Relaxed structures from a DFT study of interstitial Cu in Ga3AlP4 (P-43m)

They can include metastable forms and reference structures, such as a clean host or a free molecule. Learned potentials proposed many of the starting structures, and made any amorphous part.

A periodic cell (Al6CuGa18P24, atomic moments summing to 0.3 μB), relaxed in r2SCAN with forces of up to 0.14 eV/Å left:
49
Lattice="-5.4595 -5.4595 5.4595 -5.4595 5.4595 5.4595 -5.4595 0 -10.9189" pbc="T T T"
P -6.806 -1.343 -9.566
Ga -8.151 0.033 -8.209
P -9.496 -1.273 -6.778
P -6.8 1.392 -6.842
Ga -8.168 -2.701 -5.457
Al -5.452 0.005 -5.49
Ga -8.178 2.751 -5.482
Al -10.92 0.039 -5.441
P -9.549 -4.074 -4.118
P -6.808 -1.341 -4.104
P -9.545 1.405 -4.108
Ga -10.924 -2.705 -2.769
Ga -8.175 0.039 -2.77
Ga -2.798 -0.15 -2.67
Ga -13.631 -0.007 -2.729
Ga -10.91 2.758 -2.735
P -6.846 -4.093 -1.405
P -9.606 -1.276 -1.437
P -12.289 1.393 -1.38
P -6.816 1.368 -1.374
P -9.544 4.102 -1.37
P -4.152 -1.434 -1.307
Ga -8.26 -2.668 -0.169
Al -16.353 0.001 -0.02
Al -10.944 0.036 -0.009
Al -5.47 0.014 0.008
Ga -8.189 2.711 -0.014
P -12.281 -1.352 1.344
P -9.567 -4.085 1.363
P -6.839 -1.345 1.371
P -9.558 1.368 1.358
P -4.09 1.367 1.355
P -6.834 4.057 1.369
Cu -7.265 -3.656 1.788
Ga -10.924 -2.71 2.731
Ga -13.664 -0.01 2.695
Ga -8.216 0.015 2.749
Ga -10.935 2.713 2.705
Ga -5.454 2.71 2.726
Ga -5.303 -2.666 2.796
P -6.828 -4.084 4.098
P -9.593 -1.338 4.117
P -6.827 1.37 4.094
Ga -8.211 -2.712 5.445
Al -10.975 0.058 5.506
Ga -8.165 2.716 5.481
P -6.826 -1.351 6.8
P -9.53 1.371 6.838
P -9.548 -1.363 9.534

A periodic cell (Al6CuGa18P24, charge +1), relaxed in HSE06 with forces of up to 0.11 eV/Å left:
49
Lattice="-5.4595 -5.4595 5.4595 -5.4595 5.4595 5.4595 -5.4595 0 -10.9189" pbc="T T T"
P -6.819 1.346 -6.834
Ga -8.188 -2.678 -5.462
Al -5.455 0 -5.454
Ga -8.184 2.679 -5.461
P -9.572 -4.081 -4.082
P -6.811 -1.363 -4.087
P -9.555 1.349 -4.09
Ga -10.886 2.763 -2.766
Ga -10.95 -2.696 -2.697
Ga -8.176 -0.001 -2.729
Ga -2.732 -0.004 -2.729
Ga -5.415 2.693 -2.693
P -6.811 -4.084 -1.361
P -9.535 -1.369 -1.369
P -4.092 -1.363 -1.367
P -12.262 1.376 -1.382
P -6.824 1.362 -1.36
P -9.555 4.086 -1.352
Ga -8.178 -2.73 0.005
Cu -13.643 -0.007 0.002
Al -10.871 0.001 0.001
Al -5.455 -0.005 -0.002
Al -0.041 0.002 -0.007
Ga -8.18 2.726 0.003
P -9.543 -4.098 1.356
P -12.26 -1.381 1.38
P -6.82 -1.363 1.361
P -1.377 -1.37 1.363
P -9.543 1.372 1.372
P -4.088 1.363 1.357
P -6.828 4.104 1.36
Ga -5.466 -2.728 2.723
Ga -8.181 -0.003 2.724
Ga -2.737 -0.003 2.723
Ga -10.908 2.731 2.731
Ga -5.497 2.693 2.691
Ga -13.643 0.003 2.781
P -6.831 -4.088 4.083
P -9.545 -1.353 4.096
P -4.103 -1.362 4.081
P -6.83 1.362 4.099
P -4.11 4.079 4.076
Al -5.458 0 5.449
Ga -8.195 2.73 5.45
Ga -8.192 -2.733 5.451
Al -10.917 -0.002 5.458
P -6.819 -1.372 6.807
P -9.563 1.377 6.815
Ga -8.191 0.003 8.132

A periodic cell (Al6CuGa18P24, net moment 1 μB), relaxed in HSE06:
49
Lattice="-5.4595 -5.4595 5.4595 -5.4595 5.4595 5.4595 -5.4595 0 -10.9189" pbc="T T T"
P -6.812 1.347 -6.838
Ga -8.186 -2.664 -5.463
Al -5.455 0 -5.46
Ga -8.185 2.685 -5.462
P -9.567 -4.066 -4.08
P -6.81 -1.349 -4.081
P -9.557 1.347 -4.088
P -4.078 1.35 -4.096
Ga -10.888 2.78 -2.767
Ga -10.944 -2.677 -2.698
Ga -8.188 -0.005 -2.723
Ga -2.715 -0.007 -2.731
Ga -5.427 2.672 -2.694
P -6.808 -4.079 -1.357
P -9.544 -1.362 -1.35
P -4.088 -1.365 -1.369
P -12.264 1.39 -1.387
P -6.83 1.351 -1.351
P -9.547 4.1 -1.358
Ga -8.181 -2.735 0.01
Cu -13.644 -0.003 0.001
Al -10.898 0.004 0
Al -5.455 -0.007 -0.003
Al -0.014 0.004 -0.004
Ga -8.186 2.721 0.003
P -1.37 -1.362 1.346
P -4.085 1.351 1.349
P -12.259 -1.387 1.383
P -6.823 -1.364 1.362
P -9.555 1.371 1.371
P -6.818 4.082 1.357
Ga -5.467 -2.726 2.724
Ga -8.196 -0.005 2.725
Ga -2.724 -0.005 2.719
Ga -10.907 2.733 2.732
Ga -5.486 2.672 2.692
Ga -13.638 0.007 2.768
P -6.82 -4.089 4.086
P -9.552 -1.376 4.096
P -4.105 -1.348 4.078
P -6.837 1.35 4.095
P -4.112 4.074 4.072
Ga -8.193 2.725 5.446
Ga -8.189 -2.74 5.452
Al -10.916 -0.005 5.457
Al -5.459 0 5.457
P -6.827 -1.36 6.813
P -9.57 1.381 6.813
Ga -8.195 0.008 8.143

A periodic cell (Al6CuGa18P24, charge -1), relaxed in HSE06:
49
Lattice="-5.4595 -5.4595 5.4595 -5.4595 5.4595 5.4595 -5.4595 0 -10.9189" pbc="T T T"
Ga -8.172 -0.006 -8.199
P -6.806 1.352 -6.842
Ga -8.184 -2.654 -5.464
Al -10.918 0.002 -5.455
Al -5.455 0.004 -5.465
Ga -8.185 2.694 -5.464
P -9.564 -4.051 -4.078
P -6.811 -1.335 -4.079
P -9.559 1.35 -4.088
P -4.069 1.341 -4.088
Ga -10.888 2.802 -2.772
Ga -10.94 -2.654 -2.697
Ga -5.449 -2.725 -2.727
Ga -8.202 -0.007 -2.72
Ga -2.698 -0.013 -2.731
Ga -5.432 2.65 -2.691
P -6.803 -4.08 -1.353
P -4.083 -1.372 -1.372
P -12.263 1.407 -1.395
P -9.544 4.114 -1.363
P -9.553 -1.352 -1.332
P -6.833 1.341 -1.342
Ga -8.184 -2.741 0.012
Al -16.364 0.006 -0.005
Cu -13.641 -0.006 -0.002
Al -10.925 0.008 0
Al -5.456 -0.013 -0.004
Ga -8.194 2.714 0
P -1.363 -1.35 1.332
P -4.084 1.338 1.341
P -12.259 -1.392 1.388
P -6.827 -1.369 1.363
P -9.566 1.37 1.372
P -6.813 4.058 1.35
Ga -5.47 -2.725 2.724
Ga -8.211 -0.009 2.727
Ga -5.481 2.65 2.687
Ga -13.635 0.012 2.756
P -6.813 -4.088 4.091
P -9.557 -1.399 4.099
P -4.107 -1.337 4.077
P -6.843 1.341 4.089
P -4.115 4.067 4.065
Ga -8.188 2.719 5.444
Ga -8.185 -2.744 5.458
Al -10.915 -0.011 5.457
P -6.831 -1.346 6.821
P -9.575 1.385 6.809
Ga -8.2 0.015 8.156

A periodic cell (Al6CuGa18P24, charge +1), relaxed in DD-RSH-CAM:
49
Lattice="-5.4595 -5.4595 5.4595 -5.4595 5.4595 5.4595 -5.4595 0 -10.9189" pbc="T T T"
P -6.813 1.343 -6.829
Ga -8.187 -2.671 -5.462
Al -5.453 0.001 -5.453
Ga -8.187 2.673 -5.463
P -9.584 -4.077 -4.078
P -6.807 -1.356 -4.09
P -9.558 1.343 -4.093
P -4.087 1.357 -4.105
Ga -10.881 2.768 -2.77
Ga -10.952 -2.691 -2.693
Ga -8.177 -0.002 -2.726
Ga -2.73 -0.008 -2.732
Ga -5.412 2.688 -2.69
P -9.539 -1.366 -1.36
P -4.097 -1.358 -1.364
P -12.25 1.381 -1.386
P -6.821 1.356 -1.356
P -9.556 4.093 -1.348
Ga -8.177 -2.73 0.007
Cu -13.644 -0.006 0.002
Al -10.864 0.005 0.004
Al -5.458 -0.008 -0.002
Al -0.051 0.005 -0.007
Ga -8.18 2.725 0.002
P -12.247 -1.386 1.381
P -6.817 -1.359 1.361
P -1.375 -1.367 1.358
P -9.543 1.369 1.371
P -4.093 1.356 1.35
P -6.822 4.105 1.352
Ga -5.465 -2.728 2.724
Ga -8.183 -0.007 2.727
Ga -2.736 -0.001 2.721
Ga -10.908 2.731 2.731
Ga -5.5 2.688 2.685
Ga -13.64 0.004 2.786
P -6.83 -4.091 4.083
P -9.55 -1.355 4.103
P -4.106 -1.355 4.085
P -12.265 1.373 4.104
P -6.825 1.356 4.101
P -4.125 4.076 4.073
Al -5.459 0.001 5.45
Ga -8.195 2.729 5.446
Ga -8.191 -2.735 5.453
Al -10.915 -0.001 5.457
P -6.816 -1.367 6.803
P -9.567 1.374 6.81
Ga -8.193 0.003 8.127

A periodic cell (Al6CuGa18P24, net moment 1 μB), relaxed in DD-RSH-CAM:
49
Lattice="-5.4595 -5.4595 5.4595 -5.4595 5.4595 5.4595 -5.4595 0 -10.9189" pbc="T T T"
P -6.81 1.343 -6.833
Ga -8.186 -2.66 -5.463
Al -5.455 0 -5.459
Ga -8.185 2.681 -5.464
P -9.58 -4.066 -4.076
P -6.805 -1.348 -4.087
P -9.559 1.343 -4.093
P -4.082 1.349 -4.102
Ga -10.88 2.785 -2.772
Ga -10.952 -2.671 -2.692
Ga -8.187 -0.007 -2.725
Ga -2.72 -0.004 -2.73
Ga -5.414 2.67 -2.686
P -6.805 -4.085 -1.353
P -4.094 -1.36 -1.365
P -6.825 1.349 -1.351
P -12.25 1.391 -1.39
P -9.545 -1.36 -1.349
P -9.551 4.1 -1.349
Ga -8.179 -2.735 0.011
Cu -13.645 -0.005 0.001
Al -10.886 0.004 0.002
Al -5.457 -0.004 -0.003
Al -0.027 0.004 -0.004
Ga -8.181 2.719 0.004
P -1.369 -1.362 1.346
P -4.09 1.348 1.347
P -12.245 -1.391 1.387
P -6.819 -1.36 1.359
P -9.555 1.371 1.37
P -6.818 4.093 1.352
Ga -5.467 -2.728 2.721
Ga -8.192 -0.002 2.725
Ga -2.726 -0.007 2.72
Ga -10.907 2.732 2.735
Ga -5.497 2.67 2.682
Ga -13.639 0.003 2.775
P -6.82 -4.089 4.087
P -9.553 -1.364 4.102
P -4.109 -1.348 4.082
P -6.831 1.349 4.1
P -4.127 4.071 4.07
Ga -8.194 2.725 5.443
Ga -8.193 -2.741 5.45
Al -10.916 -0.001 5.458
Al -5.459 -0.001 5.456
P -6.823 -1.36 6.805
P -9.569 1.376 6.809
Ga -8.194 0.003 8.137

A periodic cell (Al6CuGa18P24, charge -1), relaxed in DD-RSH-CAM:
49
Lattice="-5.4595 -5.4595 5.4595 -5.4595 5.4595 5.4595 -5.4595 0 -10.9189" pbc="T T T"
Ga -8.174 -0.011 -8.198
P -6.806 1.347 -6.837
Ga -8.185 -2.648 -5.465
Al -10.916 -0.002 -5.456
Al -5.46 -0.002 -5.465
Ga -8.183 2.693 -5.465
P -9.575 -4.052 -4.074
P -6.804 -1.343 -4.081
P -9.561 1.347 -4.094
P -4.082 1.34 -4.099
Ga -10.878 2.808 -2.775
Ga -10.952 -2.647 -2.694
Ga -8.198 -0.011 -2.726
Ga -2.71 0 -2.73
Ga -5.416 2.65 -2.68
P -6.807 -4.082 -1.352
P -4.092 -1.361 -1.367
P -12.249 1.406 -1.395
P -9.549 -1.356 -1.337
P -6.83 1.341 -1.346
P -9.545 4.108 -1.349
Ga -8.18 -2.741 0.017
Cu -13.641 -0.007 0
Al -10.909 0.002 -0.004
Al -5.455 0 -0.003
Ga -8.181 2.712 0.008
P -4.086 1.341 1.345
P -12.242 -1.394 1.392
P -6.819 -1.36 1.358
P -9.566 1.368 1.367
P -6.813 4.08 1.354
Ga -5.469 -2.73 2.717
Ga -8.202 0.001 2.723
Ga -5.496 2.65 2.68
Ga -10.904 2.729 2.738
Ga -13.639 0.003 2.763
P -6.808 -4.092 4.09
P -9.556 -1.376 4.102
P -4.112 -1.34 4.079
P -6.837 1.341 4.1
P -4.132 4.067 4.065
Ga -8.193 -2.75 5.447
Ga -8.197 2.718 5.44
Al -5.461 -5.456 5.461
Al -10.919 0 5.456
P -6.832 -1.352 6.805
P -9.573 1.374 6.809
P -6.826 4.102 6.792
Ga -8.193 0.004 8.15
